- bixbyite In2O3 (space group Ia-3), Zn on In's site next to Zr on In's site, charge 0, on the In site with 6 O at 2.18 Å and the In site with 6 O at 2.13 to 2.23 Å, atom: Zn with 6 O at 2.10 to 2.33 Å, part of the defect: PBEsol ΔSCF on r2SCAN geometries (remark: such values missed their lab check, which had only other elements) core-level Zn 2p binding-energy shift (relative to Zn on In's site at charge -1) 0.48 eV
- alpha-aluminum oxide (space group R-3c), complex of nitrogen at the oxygen position and zinc at the aluminum position (N(O)–Zn(Al)), charge +1, spin 1/2, about C1 symmetry, nucleus: Al with 6 O at 1.83 to 1.99 Å, 2.87 Å from the atom with the most spin: PBEsol on HSE06 geometries (remark: this charge is never the stable one) quadrupole coupling eQVzz/h of ²⁷Al 4.91 MHz, net spin on the atom (in its Voronoi cell) 0.007 electrons
- rupture of the Si–N linkage of Si(NHSiH₃)₂(NH₂)–NHSiH₃ (a molecular model of silicon nitride) by H₃PO₄ and H₃O⁺ acting together in water, associative route in 1 M pre-associated etchant with 3 extra explicit solvent waters: PBE0-D3(BJ)/SMD//B3LYP-D4 (remark: this method missed its lab check; the change with temperature is unreliable; ωB97M-V's Si-N barriers are far below those from measured etch rates) log10 of the Eyring rate per bond in s⁻¹ (80 °C, 1 mol/L of preassociated etchant) 5.9, log10 of the Eyring rate per bond in s⁻¹ (160 °C, 1 mol/L of preassociated etchant) 6.8
- reconstructed β-Si₃N₄(0001) surface, free of adsorbates, one impact of a neutral 25 eV C atom, normal incidence, impact parameters 1.78 Å to N (0.8 Å deep) and 0.46 Å to Si (1.9 Å deep), slab at 0 K, depth measured from the topmost host atom, positive inward: r2SCAN molecular dynamics (remark: one trajectory, not a mean) kinetic energy of the projectile (at 20.5 fs) 6.86 eV, kinetic energy of the projectile (at 26.3 fs) 7.84 eV, kinetic energy of the projectile (at 74.5 fs) 5.78 eV, kinetic energy of the projectile (at 171.4 fs) 1.54 eV, kinetic energy of the projectile (at 292.5 fs) 1.80 eV, kinetic energy of the projectile (at 450.8 fs) 0.51 eV